Simulation summary

Within HSE06, a neutral vacancy on the silver sublattice (V_Ag) (13-fold site) in Ag3Ca2Sc [P4/mmm, tetragonal] (pure-element reservoirs, 24-atom supercell) (remark: doubtful: it includes the strain energy of another functional's geometry) is found to have a formation energy E_f of 1.32 eV.
A neutral vacancy on the silver sublattice (V_Ag) in AgCu2Pd3 [P4/mmm, tetragonal] (pure-element reservoirs, 24-atom supercell) was studied in rev-vdW-DF2 (remark: doubtful: it includes the strain energy of another functional's geometry), where its formation energy E_f equals 1.61 eV.
A neutral vacancy on the gallium sublattice (V_Ga) (site 2 of 4) in ordered In0.5Ga0.5S0.25Se0.75 [P3m1, trigonal] (pure-element reservoirs, 48-atom supercell) was studied in MACE-MPA-0+D3(BJ) (machine-learned potential), where its formation energy E_f equals 2.11 eV.
Within HSE06, neutral carbon at an interstitial site (C_i) in Ba4CaO12Sn3 [Im-3m, cubic] (pure-element reservoirs, 40-atom supercell) (remark: doubtful: it includes the strain energy of another functional's geometry) is found to have a formation energy E_f of -8.46 eV.
A neutral tellurium-on-silicon antisite defect (Te_Si) (site 1 of 2) in La5Si2Te [Fmmm, orthorhombic] (pure-element reservoirs, 32-atom supercell) was studied in LDA (remark: doubtful: it includes the strain energy of another functional's geometry), where its formation energy E_f equals -1.40 eV.
Within PBEsol, a neutral gallium-on-zirconium antisite defect (Ga_Zr) in ordered ZrPtGa0.5Al0.5 [P-6m2, hexagonal] (pure-element reservoirs, 36-atom supercell) is found to have a formation energy E_f of 1.44 eV.
Within PBEsol, a neutral Zn vacancy in Zr3PdZn2 [P4/mmm] (24-atom cell, from the pure elements) is found to have a formation energy E_f of 1.60 eV.
A neutral Tc vacancy in TcF2Cl2 [Cmmm] (30-atom cell, from the pure elements) was studied in rev-vdW-DF2 (remark: doubtful: it includes the strain energy of another functional's geometry), where its formation energy E_f equals 5.73 eV.
A neutral Ba vacancy in BaMgZn2Ga2 [P-3m1] (24-atom cell, from the pure elements) was studied in r2SCAN (remark: doubtful), where its formation energy E_f equals 2.87 eV.
Within r2SCAN, a neutral carbon-on-nitrogen antisite defect (C_N) (site 1 of 5) in CN5Ta5V [P3m1, trigonal] (pure-element reservoirs, 48-atom supercell) is found to have a formation energy E_f of 1.81 eV.
Within MS-B86bl, a neutral vacancy on the zinc sublattice (V_Zn) in Ge2O6SnZn [R3, rhombohedral] (pure-element reservoirs, 40-atom supercell) (remark: doubtful: it includes the strain energy of another functional's geometry) is found to have a formation energy E_f of -0.05 eV.
Within PBEsol, a neutral Ti-on-Zr antisite in CrTi2ZrN4 [P4/mmm] (32-atom cell, from the pure elements) is found to have a formation energy E_f of -0.54 eV.